We ran DFT (PBEsol) on the F_O substitutional defect in the TiN(001)/m-HfO2(010)/TiN(001) heterostructure (at interface 1, 2.1 Å away from the last atomic plane of the electrode, bonded to 3×Hf and 1×Ti, 9.4×10¹³ cm⁻²) (remark: one site in one model; includes another atom's leaving its site; includes a wider rearrangement of the stack; not checked against measurements) and found that its defect formation energy at the electrode Fermi level, referenced to F2 and O2 molecules is -0.46 eV.